Simulation summary

mBJ gives MgSnZn8O10 (space group P-4) (remark: doubtful) a hole mass (harmonic mean over directions) of 2.681 m_e.

PBEsol+D3 predicts that the (100) surface of SrCdGeTe4 (space group P-42m) (4.2 Å film) has an electron affinity of 3.9 eV.

PBEsol gives NbLaPb2S5O (space group No. 25) (remark: doubtful: the cell and its end members may not have kept one structure) an energy of mixing from Pb2LaNbO6 and Pb2LaNbS6 in the Pmm2 structure of 2.814 meV/atom.

PBEsol gives Zr2GeSi3O12 (space group No. 3) a volume of 15 Å³/atom.

PBE+D3(BJ) predicts that a neutral C vacancy (VC) (next to 2 Ge and 1 Sn) in a sheet of SnGeC2 (32 atoms/cell) has an ionization energy of 4.2 eV.

PBEsol gives the (101) surface of InTe (space group I4/mcm) (5.4 Å film) a surface energy of 0.2 J/m2.

PBE predicts that AlYO3 (space group No. 167) (remark: doubtful: the cell is unstable against strain in DFT) has an elastic constant C11 of 96.99 GPa, an elastic constant C12 of 416.7 GPa, an elastic constant C13 of 84.04 GPa, an elastic constant C33 of 346.9 GPa and an elastic constant C44 of 110.0 GPa.

MACE-MPA-0 (machine-learned potential) gives the (110) Zn2ZrHf surface (space group No. 99) (film 6.5 angstroms in thickness) a surface energy of 1.4 J/m2.